Computed values

According to LDA, Nb6RuSn (Pm-3) has a DOS near EF (about ±0.2 eV) of 0.880 states/eV per atom.
At the HSE06 level, NbTa2W3 (P-3m1) shows a DOS near EF (about ±0.2 eV) of 0.774 states/eV per atom.
According to r2SCAN, WTiSiGe3 (Amm2) has a DOS near EF (about ±0.2 eV) of 0.361 states/eV per atom, an isotropically averaged Drude plasma energy of 5.100 eV and a directionally averaged resistivity–mean free path product of 13.26 10⁻¹⁶ Ω m².
According to MS2, SrMg2Zn2 (I4/mmm) has a DOS near EF (about ±0.2 eV) of 0.599 states/eV per atom.
At the LAK level, Ba2Ag (R-3m) shows a DOS near EF (about ±0.2 eV) of 1.091 states/eV per atom and an avg. Fermi velocity vF of 3.406 10⁵ m/s.
According to r2SCAN, Ti2Pt2Ni2InAl (P-4m2) (under an applied pressure of 9 GPa) has a DOS near EF (about ±0.2 eV) of 0.741 states/eV per atom.
According to HSE06, LaNi2PO (Cmcm) has a DOS near EF (about ±0.2 eV) of 0.292 states/eV per atom.
At the GW (G0W0 from PBEsol) level, RhSn2 (Fm-3m) shows a DOS near EF (about ±0.2 eV) of 0.418 states/eV per atom and an avg. Fermi velocity vF of 7.433 10⁵ m/s.
At the HSE06 level, TaNb2 (Cmcm) shows a DOS near EF (about ±0.2 eV) of 1.172 states/eV per atom.
According to MS-PBEl, Mg2ZrTaN4 (P2/m) has a DOS near EF (about ±0.2 eV) of 0.197 states/eV per atom.
At the HSE06 level, W5Au (Cmmm) (using the Ta5Au cell parameters) shows a DOS near EF (about ±0.2 eV) of 0.404 states/eV per atom.
At the WC level, Nb3W5 (P4/mmm) shows a DOS near EF (about ±0.2 eV) of 0.491 states/eV per atom.
According to WC, Fe5Ni (P4/mmm) (+3% [001] uniaxial strain) (remark: not the ground state) has a DOS near EF (about ±0.2 eV) of 0.852 states/eV per atom, a spin polarisation in the vicinity of the Fermi level of -22.25 % and a largest atomic spin magnetic moment of 2.481 μ_B.
At the HSE06 level, Zr2NiSb (Amm2) shows a DOS near EF (about ±0.2 eV) of 0.594 states/eV per atom, an avg. Fermi velocity vF of 3.465 10⁵ m/s, an isotropic shear modulus μ (Hill approximation) of 63.53 GPa, a VRH Young's modulus of 164.7 GPa, a Voigt-Reuss-Hill Poisson ratio ν_VRH of 0.296 and an isotropic aggregate VP of 5.336 km/s.
According to HSE06, Ti3O (R-3c) has a DOS near EF (about ±0.2 eV) of 0.297 states/eV per atom.
According to r2SCAN+D3(BJ), Hf2Se3Te (Cm) (under an applied pressure of 8 GPa) has a DOS near EF (about ±0.2 eV) of 0.110 states/eV per atom.
According to LAK, Heusler Co2MnGa (Fm-3m) has a DOS near EF (about ±0.2 eV) of 0.901 states/eV per atom, an avg. Fermi velocity vF of 2.840 10⁵ m/s, a spin polarisation in the vicinity of the Fermi level of -48.41 % and a largest atomic spin magnetic moment of 3.153 μ_B. As measured, it has an ordered moment of 3 μB (L21, for Mn).
At the PBEsol level, V4Ni (C2/m) (ε_biax = -3% in the (001) plane) shows a DOS near EF (about ±0.2 eV) of 1.269 states/eV per atom, an E_strain of 17.67 meV/atom and an average of the two in-plane principal stresses (tension taken as positive) of -6.346 GPa.
According to HSE06, CaY2InS (P4/mmm) (using the CaLa2InS cell parameters) has a DOS near EF (about ±0.2 eV) of 0.495 states/eV per atom.
At the PBEsol level, Ta2CuAs4 (P-4m2) (using the Zr2CuAs4 cell parameters) shows a DOS near EF (about ±0.2 eV) of 0.419 states/eV per atom.
According to LDA, LiBiH6 (P312) has a DOS near EF (about ±0.2 eV) of 0.133 states/eV per atom.
According to r2SCAN-L, Sr2CuZnO4 (P4/mmm) (ε_biax = +2% in the (001) plane) has a DOS near EF (about ±0.2 eV) of 0.095 states/eV per atom.
At the HSE06 level, beta1-Cu3Al (Fm-3m) (-0.75% uniaxial strain along [111]) shows a DOS near EF (about ±0.2 eV) of 0.220 states/eV per atom, an avg. Fermi velocity vF of 14.38 10⁵ m/s, an E_strain of 0.289 meV/atom and an applied uniaxial stress (σ > 0 for tension) of -1.400 GPa.
At the PBEsol level, LaSc4 (I4/mmm) (+1.2% [001] uniaxial strain) shows a DOS near EF (about ±0.2 eV) of 1.869 states/eV per atom.